| Compound | Space group | Case | Method | Remark | Result |
|---|---|---|---|---|---|
| BiNbSbSe6 | P21/m | - | r2SCAN+rVV10 | - | net magnetization 0.0 μ_B/atom |
| FeCoB | Fmmm | (111)-oriented surface | DFT (PBEsol) | - | surface energy 3.1 J/m² |
| Y₂Cu₂MgS₅ | Cmcm | - | r2SCAN+rVV10 | - | E_f -1.6 eV atom⁻¹ |
| Mg3O2(SeO3) | P-1 | - | r2SCAN+rVV10 | - | volume 10 A^3/atom |
| SiB₂O₅ | Pbam | - | DFT (r2SCAN) | - | D_calc 3.55 g/cm3; energy above the convex hull of competing phases 146 meV/atom; E_coh 6.48 eV atom⁻¹ |
| NdRu2O5 | C2/c | - | DFT (r2SCAN) | 4f moments left out | maximum local magnetic moment 0.31 Bohr magnetons; volume magnetization μ0M 0.00 T; absolute spin polarisation at the Fermi level 0.00 %; magnetic energy difference ΔE = E_other − EFM (lowest-energy other order) -9 meV per magnetic atom |
| RhVS4 | P41 | - | r2SCAN+rVV10 | - | net magnetization 0.0 μ_B/atom |
| AlGeSe | P3̄m1 | (0001)-oriented surface | r2SCAN+rVV10 | - | surface energy 0.1 J/m² |